Computed values

r2SCAN+rVV10 run on a-SnO2, reaction Sn-O + H2O → Sn-OH + H-O of one molecule with one Sn-O bond, final state of the reaction at one typical site: 2.04 Å bond, attacked Sn with 7 O neighbors, leaving O with 3 Sn neighbors, angles to the bond 109° and 133° (remark: a learned potential made the glass; other bonds change too) finished: r(Sn_attacked–O_leaving) = 3.40 Å, distance of the molecule's oxygen atom from the attacked tin atom = 2.03 Å, separation between the incoming molecule's O and the transferred H = 2.05 Å, distance between the leaving O and the transferred H = 0.96 Å